We ran r²SCAN on ScGa<sub>3</sub>O<sub>6</sub> (scandium gallium oxide) (Cm, #8) and found that its modulus of elasticity in shear is 72 GPa and its elastic modulus is 189 GPa.

We ran LDA on the (116) surface of intermetallic V<sub>2</sub>Re (I4/mmm, #139) and found that its E<sub>surf</sub> is 3.81 J/m².

When hexagonal perovskite Ba<sub>5</sub>Ta<sub>4</sub>O<sub>15</sub> is calculated with r²SCAN, the crystallographic density D<sub>x</sub> is 7.93 g cm⁻³, the energy above the convex hull of competing phases is -41 meV atom⁻¹ and the atomization energy per atom is 6.81 eV per atom.

We ran r²SCAN on the (110) surface of Heusler Ni2TiGa (Fm-3m) (slab: large) and found that its adsorption energy E<sub>ads</sub> of O at the r2SCAN level is -1.98 eV.

When NiHfO<sub>3</sub> (nickel hafnium oxide) (R-3, #148) is calculated with r²SCAN+U, the bulk modulus K is 181 GPa.

We ran r²SCAN on AgInI<sub>2</sub> (silver indium iodide) (I4/mcm, #140) and found that its enthalpy of formation is -0.41 eV per atom.

When the (11-20) surface of AlB2-type zirconium boride (P6/mmm, #191) is calculated with r²SCAN, the electron work function is 4.02 eV. Experimentally, ZrB2 (P6/mmm) has a work function of 3.67 eV (extrapolated to 0 K; increases linearly with temperature, thermionic emission).

We ran r²SCAN on a neutral Si vacancy in Gd8Si4O19 (P1) and found that its total magnetic moment change ΔM upon vacancy formation is 0.00 μ_B.

When vanadyl arsenate (P4/n, #85) is calculated with HSE06, the calculated energy gap is 3.79 eV.

We ran r²SCAN on TmPt4In (F-43m) (remark: 4f levels left out) and found that its calculated energy gap is 0.00 eV.

We ran r²SCAN on HfTa<sub>2</sub>C<sub>2</sub> (hafnium tantalum carbide) (P6<sub>3</sub>mc, #186) (ISPIN = 1) and found that its crystallographic density D<sub>x</sub> is 14.07 g cm⁻³, its atomization energy per atom is 8.29 eV per atom and its density of states at the Fermi level is 0.271 per eV per atom.

When KYCdSeS<sub>2</sub> (R3m, #160) is calculated with r²SCAN+rVV10, the magnetization M is 0.00 μB per atom.

We ran r²SCAN+rVV10 on SiS<sub>2</sub>F<sub>12</sub> (R-3, #148) and found that its bulk modulus K is 16 GPa.

When Ca<sub>4</sub>Be<sub>3</sub>Au<sub>2</sub>N<sub>4</sub> (calcium beryllium gold nitride) (Amm2, #38) is calculated with r²SCAN, the crystallographic density D<sub>x</sub> is 5.07 g cm⁻³, the energy above the convex hull of competing phases is 173 meV atom⁻¹, the atomization energy per atom is 4.45 eV per atom and the density of states at the Fermi level is 0.20 per eV per atom.

When K2ZnSe2 (Ibam) is calculated with r²SCAN, the modulus of elasticity in shear is 11 GPa and the elastic modulus is 30 GPa.

When the (0001) surface of Hf<sub>3</sub>In<sub>2</sub>N<sub>2</sub> (hafnium indium nitride) (R-3m, #166) is calculated with r²SCAN (remark: on (0001), next to In), the dissociative adsorption barrier of gas-phase H<sub>2</sub>O (r2SCAN) is 0.80 eV, the dissociation barrier of adsorbed H<sub>2</sub>O (r2SCAN) is 1.07 eV, the E<sub>TS</sub> for H<sub>2</sub>O dissociation in r2SCAN is 0.8 eV and the dissociative chemisorption energy of H<sub>2</sub>O with fragments on neighbouring sites at the r²SCAN level is 0.02 eV.

We ran r²SCAN on the (118) surface of intermetallic WPt<sub>8</sub>Cu (I4/mmm, #139) and found that its E<sub>surf</sub> is 1.84 J/m².

We ran BEEF-vdW on intermetallic Pt<sub>4</sub>ZnSn<sub>7</sub> (P-43m, #215) and found that its cell volume per atom is 23.2 A^3/atom.

When Co<sub>2</sub>SnAs (cobalt tin arsenide) (P2<sub>1</sub>/c, #14) is calculated with r²SCAN+rVV10, the bulk modulus K is 140 GPa.

When Ca<sub>3</sub>GeI<sub>2</sub> (C2/m, #12) is calculated with r²SCAN+rVV10, the enthalpy of formation is -1.29 eV per atom.

When the (30-32) surface of InGaTeO<sub>6</sub> (P321, #150) is calculated with r²SCAN, the IP is 7.46 eV.

We ran r²SCAN on YCoSi (yttrium cobalt silicide) (P4/nmm, #129) and found that its crystallographic density D<sub>x</sub> is 5.62 g cm⁻³, its energy above the convex hull of competing phases is -26 meV atom⁻¹, its atomization energy per atom is 5.20 eV per atom and its density of states at the Fermi level is 0.46 per eV per atom.

We ran r²SCAN+rVV10 on Zn<sub>2</sub>SbI (I-42d, #122) and found that its cell volume per atom is 30.3 A^3/atom.

We ran r²SCAN on MgSc<sub>4</sub>Al<sub>6</sub>O<sub>16</sub> (magnesium scandium aluminum oxide) (C2/m, #12) and found that its enthalpy of formation is -3.46 eV per atom.

We ran r²SCAN on the (10-12) surface of NiPt2Be3 (P-3m1) and found that its E<sub>surf</sub> is 1.96 J/m².

We ran r²SCAN+rVV10 on Sc<sub>3</sub>SbTe<sub>2</sub> (Immm, #71) and found that its modulus of elasticity in shear is 38 GPa and its elastic modulus is 96 GPa.

We ran r²SCAN on SrAl<sub>4</sub>O<sub>6</sub> (strontium aluminum oxide) (P-31c, #163) and found that its bulk modulus K is 145 GPa.

We ran r²SCAN+rVV10 on the (012) surface of K<sub>2</sub>BeTiO<sub>4</sub> (potassium beryllium titanium oxide) (Pca2<sub>1</sub>, #29) and found that its E<sub>surf</sub> is 0.65 J/m².

We ran r²SCAN on the (211) surface of Mo2NiRu (Pmmn) (no spin) and found that its electron work function is 4.63 eV.

When the (331) surface of intermetallic Os<sub>2</sub>VAl (Fm-3m, #225) is calculated with r²SCAN, the electron work function is 4.72 eV.

When Y8BiMn7O24 (P-1) is calculated with r²SCAN+U, the cell volume per atom is 11.8 A^3/atom.

We ran HSE06 on Sb<sub>2</sub>AsSe<sub>2</sub> (C2/m, #12) and found that its calculated min. direct gap is 0.56 eV and its calculated E<sub>gap</sub> with SO coupling is 0.33 eV.